Computed values

Calculations on GeMnO6Te (space group P-31c, No. 163) with r2SCAN+U yield a pressure derivative of the band gap of -22.0 meV/GPa, a calculated band gap volume deformation potential of 2.81 eV, a calculated volume deformation potential of the minimum direct band gap of 2.81 eV, a log-log slope of magnetic moment versus volume of 0.04 and a K of 127 GPa.